Calculated properties

Task: estimate the r2SCAN result for Ag1 Cs2 H3 (C2/c, monoclinic).
Answer: splitting of the top two valence bands 0.01 eV

Task: estimate the r²SCAN+rVV10 result for C16H10N4 (P-1, triclinic).
Answer: splitting of the top two valence bands 0.67 eV

Task: estimate the r²SCAN+U result for CoGaTeO6 (P42nm).
Answer: splitting of the top two valence bands 0.00 eV

Task: estimate the r²SCAN+rVV10 result for Cs2 O5 Se2 (Cm, monoclinic).
Answer: splitting of the top two valence bands 0.16 eV

Task: estimate the r2SCAN result for La2ThS5 (Pnma).
Answer: splitting of the top two valence bands 0.04 eV

Q: What does r2SCAN give for Ag2 H6 K3 Na1 (P-3m1, trigonal)?
A: The splitting of the top two valence bands is 0.00 eV.

Q: What does r2SCAN give for hexagonal delafossite YCuO2?
A: The splitting of the top two valence bands is 0.00 eV.

Task: estimate the r²SCAN+rVV10 result for C8H24AsGaSi2 (P-1, triclinic).
Answer: splitting of the top two valence bands 0.27 eV

Q: What does r2SCAN give for Cu6 Se8 Ta1 V1 (P-4m2, tetragonal)?
A: The splitting of the top two valence bands is 0.00 eV.

Task: estimate the r2SCAN result for Ac2 Er1 Ho1 O6 (P21/c, monoclinic).
Answer: splitting of the top two valence bands 0.00 eV

Task: estimate the r2SCAN result for Be1 Bi1 F5 (C2/c, monoclinic).
Answer: splitting of the top two valence bands 1.25 eV

Q: What does r2SCAN give for Cu1 Se3 Sr1 Tm1 (Cmcm, orthorhombic)?
A: The splitting of the top two valence bands is 0.00 eV.